Calculated properties

Bi<sub>4</sub>Se<sub>4</sub>IBr<sub>3</sub> [#6] | GGA-PBEsol | formation energy from the elements: -0.59 eV/atom
Zr<sub>2</sub>Pt<sub>2</sub>GeSi [#160], Au<sub>Pt</sub> (next to 1 Ge, 3 Si and 4 Zr), 1 out of 8 | GGA-PBE (remark: doubtful) | total spin magnetic moment of the cell: 0.266 μB | maximum spin magnetic moment on a single atom: 0.015 μB
TaMoN<sub>2</sub> [#164], V<sub>Mo</sub><sup>×</sup>, 36-atom supercell, elemental reference states | GGA-PBEsol | ΔE<sub>f</sub>: 1.28 eV
VSnS4 [P2/m] | DFT-LDA | V/N: 18.7 Å3/atom
rock-salt rubidium fluoride (001), 17.2 Å slab | HSE06@PBE | IP: 7.46 eV
Hf<sub>9</sub>Zr [#187] | GGA-PBE | electronic density of states near the Fermi level (within about 0.4 eV): 0.898 states/eV per atom
ZrTi<sub>2</sub> (10-10) [#191], 4.0 Å slab | WC | electronic density of states near the Fermi level (within about 0.2 eV): 2.591 states/eV per atom
Ga<sub>4</sub>AlSb<sub>5</sub> (100) [#44], 8.7 Å slab | GGA-PBEsol | calculated E<sub>gap</sub>: 0.56 eV; vs expt.: Al0.2Ga0.8Sb (alloy, F-43m): band gap = 0.94 eV (300 K, cast ingot, p-type 8.6e17 to 2.8e18 cm-3, optical)
Sc2O2Se [I4/mmm], Cl substituting for Se, 1 in 5 | r2SCAN+SOC | substitution energy: -0.11 eV
K<sub>2</sub>MgCl<sub>4</sub> (100) [#139], 12.3 Å slab | GGA-PBEsol | surface energy σ: 0.20 J m⁻²
tantalum pentoxide (001) [#12], 6.9 Å slab | DFT-LDA | IP: 6.73 eV
TaNbO<sub>5</sub> [#6], V<sub>O</sub><sup>×</sup> (next to 2 Nb), calculated in a cell of 28 atoms | DFT-LDA (remark: doubtful) | total spin magnetic moment of the cell: 0.373 μB | maximum spin magnetic moment on a single atom: 0.117 μB
Ca<sub>4</sub>Zr<sub>4</sub>S<sub>7</sub>O<sub>5</sub> [#1] | GGA-PBE (remark: doubtful) | electron band mass: 2.06 m_0
lanthanum yttrium oxide (11-20) [#156], 5.7 Å slab | GGA-PBE (remark: doubtful: it includes the strain energy of another functional's geometry) | surface energy σ: 1.14 J m⁻²
HZO (100) [#119], 4.0 Å slab | GGA-PBE | IP: 7.33 eV
CdBiO<sub>2</sub>Br (010) [#11], 8.4 Å slab | PET-OMAD-S (machine-learned potential) | surface energy σ: 0.45 J m⁻²